Computed values

DFT (PBEsol) gives a sheet of Sn3HfTe6S2 (remark: doubtful) an alloy formation energy referenced to the corresponding HfSn3S8 and HfSn3Te8 sheets of -0.722 meV atom⁻¹. optB88-vdW predicts that a sheet of Sn3HfTe4S4 (remark: doubtful: it includes the strain energy of another functional's geometry) has an alloy formation energy referenced to the corresponding HfSn3S8 and HfSn3Te8 sheets of -4.081 meV atom⁻¹.